DFT results

According to r²SCAN, hexagonal sodium niobium selenide (NaNbSe2) in P63/mmc has a theoretical least direct gap of 1.31 eV.
At the r²SCAN level, NaMgH3 in Pnma shows a theoretical least direct gap of 4.14 eV.
At the r²SCAN+rVV10 level, hexagonal potassium zinc arsenide (KZnAs) in P63/mmc shows a theoretical least direct gap of 0.88 eV.
According to r²SCAN, orthorhombic O6P2Pt in Pmna has a theoretical least direct gap of 3.00 eV and a theoretical band gap with spin-orbit coupling of 2.68 eV.
At the r²SCAN+rVV10 level, Ruddlesden-Popper Cd2Cl7Rb3 shows a theoretical least direct gap of 3.75 eV.
According to r²SCAN+U, monoclinic Mn2Na3O6Sb in C2/m has a theoretical least direct gap of 1.81 eV and a theoretical band gap with spin-orbit coupling of 1.81 eV.
At the r²SCAN level, monoclinic silver zirconium fluoride (Ag3ZrF7) in Cm shows a theoretical least direct gap of 2.13 eV.
At the r²SCAN level, Sr3DyRhO6 in R-3c (remark: 4f levels left out) shows a theoretical least direct gap of 2.67 eV.
According to r²SCAN, wurtzite BeSe has a theoretical least direct gap of 4.60 eV. In experiments on BeSe (zincblende, F-43m), the smallest direct gap is 5.5 eV (direct gap at zone centre).
At the r²SCAN level, pyrochlore Cd2O7Sb2 shows a theoretical least direct gap of 1.43 eV and a theoretical band gap with spin-orbit coupling of 1.31 eV.
According to r²SCAN+rVV10, cubic lead selenide (PbSe2) in Pa-3 has a theoretical least direct gap of 0.81 eV and a theoretical band gap with spin-orbit coupling of 0.10 eV.
At the r²SCAN+rVV10 level, trigonal calcium iodide (CaI2) in P-3m1 shows a theoretical least direct gap of 4.68 eV and a theoretical band gap with spin-orbit coupling of 3.62 eV. As measured, it has a band gap of 6.0 eV.